crystal & space group & method & C11 [GPa] & C12 [GPa] & C13 [GPa] & C33 [GPa] & C44 [GPa] & C14 [GPa] \\
\hline
Bi$_2$Se & P$\bar{3}$m1 & r²SCAN+rVV10 & 82.3 & 28.2 & 26.0 & 35.6 & 23.0 & -12.5 \\